DFT-r2SCAN gives polarite (PdBi) (structure optimized with r2SCAN, axes chosen so that c > a > b) a specific Sharvin conductance, (111) plane of 0.519 ×10¹⁵ S/m². DFT-HSE06 predicts that hexagonal InTaS2 [P-6m2] (DFT-r2SCAN optimised crystal structure) has a specific Sharvin conductance, (0001) plane of 0.206 ×10¹⁵ S/m², a specific Sharvin conductance, (10-10) plane of 0.388 ×10¹⁵ S/m², a specific Sharvin conductance, (11-20) plane of 0.385 ×10¹⁵ S/m² and a specific Sharvin conductance, (10-11) plane of 0.388 ×10¹⁵ S/m². DFT-r2SCAN gives YPtSi [Pnma] (r2SCAN structure, axes b < a < c) a specific Sharvin conductance, (111) plane of 0.515 ×10¹⁵ S/m². DFT-r2SCAN gives YSn2 [Cmcm] (r2SCAN structure, axes c < a < b) a specific Sharvin conductance, (001) plane of 0.549 ×10¹⁵ S/m², a specific Sharvin conductance, (100) plane of 0.450 ×10¹⁵ S/m², a specific Sharvin conductance, (010) plane of 0.377 ×10¹⁵ S/m², a specific Sharvin conductance, (110) plane of 0.447 ×10¹⁵ S/m², a specific Sharvin conductance, (101) plane of 0.485 ×10¹⁵ S/m² and a specific Sharvin conductance, (011) plane of 0.549 ×10¹⁵ S/m². r²SCAN+SOC predicts that Nb3In [Pm-3n] (r2SCAN structure) (remark: the lattice has imaginary phonons at 295 K in one or more functionals) has a specific Sharvin conductance, (001) plane of 0.817 ×10¹⁵ S/m², a specific Sharvin conductance, (110) plane of 0.858 ×10¹⁵ S/m² and a specific Sharvin conductance, (111) plane of 0.874 ×10¹⁵ S/m². DFT-PBEsol gives CrB-type VB (remark: not checked against measurements) a specific Sharvin conductance, (111) plane of 0.567 ×10¹⁵ S/m² and a ballistic conductance per area, mean over all planes of 0.589 ×10¹⁵ S/m². LAK gives orthorhombic V2B3 [Cmcm] (at the r2SCAN equilibrium geometry, lattice constants ordered c < a < b) a specific Sharvin conductance, (001) plane of 0.861 ×10¹⁵ S/m², a specific Sharvin conductance, (100) plane of 0.752 ×10¹⁵ S/m², a specific Sharvin conductance, (010) plane of 0.616 ×10¹⁵ S/m², a specific Sharvin conductance, (110) plane of 0.749 ×10¹⁵ S/m², a specific Sharvin conductance, (101) plane of 0.770 ×10¹⁵ S/m² and a specific Sharvin conductance, (011) plane of 0.857 ×10¹⁵ S/m². LAK predicts that cubic Pd3Bi2S2 [I2_13] (DFT-r2SCAN optimised crystal structure) has a specific Sharvin conductance, (001) plane of 0.250 ×10¹⁵ S/m², a specific Sharvin conductance, (110) plane of 0.253 ×10¹⁵ S/m² and a specific Sharvin conductance, (111) plane of 0.259 ×10¹⁵ S/m². r²SCAN+SOC gives L12 ScRh3 (DFT-r2SCAN optimised crystal structure) a specific Sharvin conductance, (001) plane of 1.02 ×10¹⁵ S/m², a specific Sharvin conductance, (110) plane of 0.965 ×10¹⁵ S/m² and a specific Sharvin conductance, (111) plane of 0.975 ×10¹⁵ S/m². LAK gives VRh3 [Pm-3m] (r2SCAN structure) a specific Sharvin conductance, (001) plane of 0.832 ×10¹⁵ S/m², a specific Sharvin conductance, (110) plane of 0.773 ×10¹⁵ S/m² and a specific Sharvin conductance, (111) plane of 0.789 ×10¹⁵ S/m². DFT-HSE06 predicts that Pt7Cu [Fm-3m] (r2SCAN structure) has a specific Sharvin conductance, (001) plane of 1.34 ×10¹⁵ S/m², a specific Sharvin conductance, (110) plane of 1.34 ×10¹⁵ S/m² and a specific Sharvin conductance, (111) plane of 1.27 ×10¹⁵ S/m². LAK gives trigonal MoNiP8 [P-31c] (DFT-r2SCAN optimised crystal structure) a specific Sharvin conductance, (0001) plane of 0.0771 ×10¹⁵ S/m², a specific Sharvin conductance, (10-10) plane of 0.0468 ×10¹⁵ S/m², a specific Sharvin conductance, (11-20) plane of 0.0475 ×10¹⁵ S/m² and a specific Sharvin conductance, (10-11) plane of 0.0562 ×10¹⁵ S/m². DFT-r2SCAN gives orthorhombic Ba7Al4Ge9 [Fmm2] (at the r2SCAN equilibrium geometry, lattice constants ordered c < a < b) a specific Sharvin conductance, (111) plane of 0.145 ×10¹⁵ S/m². LAK gives gamma-TiH [P42/mmc] (r2SCAN structure) (remark: the lattice has imaginary phonons at 295 K in one or more functionals) a specific Sharvin conductance, (001) plane of 0.693 ×10¹⁵ S/m², a specific Sharvin conductance, (100) plane of 0.335 ×10¹⁵ S/m², a specific Sharvin conductance, (110) plane of 0.340 ×10¹⁵ S/m², a specific Sharvin conductance, (101) plane of 0.493 ×10¹⁵ S/m² and a specific Sharvin conductance, (111) plane of 0.441 ×10¹⁵ S/m². DFT-r2SCAN predicts that orthorhombic CrB4 [Immm] (r²SCAN geometry, a < b < c setting) (remark: the lattice has imaginary phonons at 295 K in one or more functionals) has a specific Sharvin conductance, (111) plane of 0.170 ×10¹⁵ S/m². r²SCAN+SOC gives orthorhombic La3Al11 [Immm] (r²SCAN geometry, a < b < c setting) a specific Sharvin conductance, (111) plane of 0.283 ×10¹⁵ S/m².